{"formula": "isolated Ti adatom on Cu(110) under 3% biaxial compressive strain", "xc": "transition-state theory on PBEsol with r2SCAN+rVV10's prefactor", "remark": "not checked against measurements; the adatom is metastable, as it's lower once it enters or rearranges the surface", "rate per path of hopping in the second easiest direction (25 °C) [s⁻¹]": 2e-17, "rate per path of hopping in the second easiest direction (100 °C) [s⁻¹]": 1.6e-11, "rate per path of hopping in the second easiest direction (250 °C) [s⁻¹]": 9.2e-05, "rate per path of hopping in the second easiest direction (400 °C) [s⁻¹]": 0.50}
{"formula": "tin adatom on tungsten (211)", "xc": "transition-state theory on PBEsol", "remark": "the same calculation in r2SCAN+rVV10 missed its lab check on barriers", "rate per path of hopping in the second easiest direction (25 °C) [s⁻¹]": 6.6e-15, "rate per path of hopping in the second easiest direction (100 °C) [s⁻¹]": 1.5e-09, "rate per path of hopping in the second easiest direction (250 °C) [s⁻¹]": 0.0018, "rate per path of hopping in the second easiest direction (400 °C) [s⁻¹]": 4.3}